{"formula": "rutile GeO2", "case": "substitutional Mn impurity at the Ge site (MnGe), charge -1, spin 2, approx. D2h", "xc": "DD-PBE0 on HSE06 geometries", "total germanium spin population [electrons]": 0.04, "total manganese spin population [electrons]": 3.73, "total oxygen spin population [electrons]": 0.24}
{"formula": "OH-terminated amorphous SiO2 (4.1 OH nm⁻²)", "case": "band of the Si-O stretch of O bonded to Hf and Si (mixed with the motion of the slab's own bonds; the lower in wavenumber of 2 such; one mode per cell) at the reacting site before the step O-H* + (O)2Hf(C5H5)(NMe2)* → (O)3Hf(C5H5)* + HNMe2 (earlier: HfCp(NMe2)3 binds at O-H and loses NMe2 as HNMe2, then the grafted group loses NMe2 as HNMe2 to another O-H), lateral cell size 1.5 nm²", "xc": "DFT (PBEsol)", "remark": "such values missed their lab check in r2SCAN+rVV10; one small patch, and a learned potential made the glass", "harmonic wavenumber [cm^-1]": 933}
{"formula": "Pt(111)/wz-Al0.67Sc0.33N(0001)/Pt(111) heterostructure under short-circuit conditions", "case": "8 cation planes, ordered alloy with zigzag chains of the minority cation, fcc Pt strained to the film, abrupt single-domain model, first metal plane of the top electrode replaced by Ru, polarization pointing away from the top interface", "xc": "r2SCAN+rVV10", "remark": "the same calculation in HSE06 missed its lab check; an electrode reconstructed", "n-type Schottky barrier with polarisation pointing away from the interface [eV]": 1.62, "conduction-band offset from the electrode Fermi level (P toward the interface) [eV]": 2.24, "hole barrier height for polarization directed away from the interface [eV]": 1.75, "hole SBH at the interface on the head side of the polarization vector [eV]": 1.12}
{"formula": "CoH(PF3)4* → Co(PF3)4* + H* on Co/Si-terminated CoSi(100) with 2.6 preadsorbed PF3 per nm²", "case": "simulation cell of 1.56 nm² in the surface plane", "xc": "harmonic transition-state theory on optB88-vdW//rev-vdW-DF2", "remark": "the same calculation in rev-vdW-DF2 missed its lab check on clean surfaces' barriers; may be too fast, as any rise to the separated fragments isn't counted", "decadic logarithm of the forward rate coefficient in s⁻¹ at 200 °C": 7.0, "decadic logarithm of the forward rate coefficient in s⁻¹ at 300 °C": 8.1, "decadic logarithm of the forward rate coefficient in s⁻¹ at 400 °C": 8.8, "log10 of the unblocked reaction probability per gas-surface encounter at 300 °C (no blocking by the layer)": -0.5}
{"formula": "a-Ga-Zn-O (cation ratio Ga:Zn = 1:5)", "case": "O atom (neighbours Ga at 1.86 Å (which has 5 O), Ga at 1.90 Å (4 O), Zn at 2.04 Å (4 O), Zn at 2.17 Å (4 O)), no defects, quench #6, broadening = 1 eV, energy calibrated to expt. ZnO peak", "xc": "r2SCAN with a full core hole", "remark": "such values missed their lab check; a learned potential made the glass", "leading-edge position of the O K-edge XAS at σ_abs = 0.25 Mb [eV]": 532.86, "center of mass of the O K-edge XAS spectrum between 528 and 548 eV [eV]": 538.76, "E_peak (O K-edge XAS, peak 1 of 3) [eV]": 535.1, "O K-edge absorption peak energy (2nd of 3 peaks) [eV]": 540.2, "photon energy at the 3rd of 3 O K-edge absorption maxima [eV]": 542.4}
{"formula": "amorphous In-Ga-Zn-O (In:Ga:Zn = 1:2:1)", "case": "O atom (bonded to 2 Ga and 1 Zn; 3.98 Å from the defect) at interstitial H (charge +1; as a hydroxyl; nearest metals Ga at 2.4 Å, Zn at 2.6 Å, Ga at 2.7 Å, Ga at 3.3 Å and In at 3.4 Å)", "xc": "HSE06 on r2SCAN geometries", "remark": "such values missed their lab check; a learned potential made the glass", "¹⁷O QCC (C_Q) [MHz]": 5.45}
{"formula": "the reactant complex of the gas-phase insertion Ta(CH3)3Cl2 + GeH2 → Ta(GeH2CH3)(CH3)2Cl2", "case": "singlet", "xc": "ωB97X-D3(BJ)", "molar entropy at 298 K and 1 bar referenced to the isolated reactants [J/(mol K)]": -178.3, "length of the shorter additional bond between the reactants (Ta-H) [Å]": 2.00, "Mayer BO (Ta-H, shorter additional reactant–reactant bond)": 0.33, "tantalum–hydrogen interatomic distance (longer additional reactant–reactant bond) [Å]": 2.04, "bond order (Mayer) of the longer extra tantalum–hydrogen bond joining the two reactants": 0.30, "r_Cl–Ge (extra reactant–reactant bond) [Å]": 2.29}
{"formula": "TiTaN2", "sg": "I41/amd", "case": "interstitial In, an ordered alloy", "xc": "RPBE on r2SCAN geometries", "remark": "not checked against measurements; it pushes an atom of Ti off its site", "solution energy of In relative to bulk In [eV]": 12.20}
{"formula": "zinc-blende ZnS(110), with one H2S for each top Zn, a third of them split into SH and H", "case": "reaction S-H* + Si2Cl6 → S-Si(SiCl3)Cl2* + HCl (first ligand exchange; SiCl3 = trichlorosilyl), 1.22 nm² slab cell", "xc": "rev-vdW-DF2//r2SCAN+rVV10", "remark": "r2SCAN+rVV10 missed its lab check on barriers; the reference surface relaxed to a lower form", "E_a (relative to the adsorbed state) [eV]": 0.61, "saddle-point energy relative to the separated reactants [eV]": 0.18, "reverse reaction barrier relative to the adsorbed product state [eV]": 0.55, "overall activation energy, largest rise from any state to a later one, with desorption included [eV]": 0.61}
{"formula": "SiHCl3 adsorbed on Ru/Si-terminated CsCl-type RuSi(110) precovered with 14.4 Si per nm²", "case": "0.97 nm² cell", "xc": "r2SCAN+rVV10//rev-vdW-DF2", "remark": "the same calculation in rev-vdW-DF2 missed its lab check on clean surfaces", "E_ads (negative if bound) [eV]": -0.43}
{"formula": "regular Si-O bond near the a-Hf0.5Zr0.5O2/a-SiO2 interface", "case": "1.5 Å into the amorphous SiO2 from interface 1, total charge 0, reaction: Si-O + H2 → Si-H + H-O", "xc": "HSE06 hybrid DFT", "remark": "one path at one site in one model; not checked against measurements", "initial-state energy relative to the isolated neutral site and gas-phase H2 [eV]": 0.67, "energy at the top of the minimum-energy path relative to the unreacted neutral site and isolated H2 [eV]": 1.37, "energy change from the isolated neutral site and gaseous H2 to the final state [eV]": 0.37}
{"formula": "Al(acac)Cl2* → AlCl2* + acac* on the Al-terminated NiAl(100) surface", "case": "acac: acetylacetonate", "xc": "RPBE//rev-vdW-DF2", "remark": "an adsorbate has partly split; DFT didn't follow the whole path", "forward activation barrier from the adsorbed reactant [eV]": 0.58}
{"formula": "pristine MgO(100)", "case": "F atom (bonded to C; F-C 1.32 Å; one of 2 alike) of intact adsorbed hexafluoroacetylacetone (enol), adsorbed at an areal density of 0.71/nm²", "xc": "r2SCAN+rVV10", "remark": "at best metastable, as a reacted form is lower; a bond of the surface opens", "perpendicular height above the outermost heavy atom of the adsorbate-free substrate [Å]": 4.0}
{"formula": "silicon-doped wurtzite ZnO (2.08% of the cation sites) with 2.08% compensating cation vacancies", "case": "zero pressure, one Zn46SiO48 SQS", "xc": "r2SCAN+rVV10", "mean wurtzite u value": 0.3800}
{"formula": "the reaction SiH* → H* + Si* on Si-terminated Mo3Si(110) precovered with 4.4 Cl per nm²", "case": "1.35 nm² cell", "xc": "harmonic transition-state theory on optB88-vdW//rev-vdW-DF2", "remark": "the same calculation in rev-vdW-DF2 missed its lab check on clean surfaces' barriers", "decadic logarithm of the forward rate coefficient in s⁻¹ at 200 °C": 8.9, "decadic logarithm of the forward rate coefficient in s⁻¹ at 300 °C": 9.7, "decadic logarithm of the forward rate coefficient in s⁻¹ at 400 °C": 10.2, "log10 of the reverse rate constant in s⁻¹ at 300 °C, per site at unit coverages": 11.5}
{"formula": "wurtzite-structure AlN containing 12.5 at.% beryllium and 12.5 at.% tin relative to total cations", "case": "stress-free, one Al36Be6Sn6N48 SQS, homogeneous ferroelectric reversal along the path through the layered-hexagonal nonpolar reference", "xc": "HSE06 on r2SCAN+rVV10 geometries", "remark": "not checked against measurements", "polarisation switching barrier [meV per formula unit]": 273.9}